Task: estimate the DFT-r2SCAN result for triclinic Li2CuPdF6 (space group P1).
Answer: formation energy -2.21 eV atom⁻¹

Task: estimate the DFT-r2SCAN result for orthorhombic Bi4Cu4Se9 (space group Pnma).
Answer: formation energy -0.31 eV atom⁻¹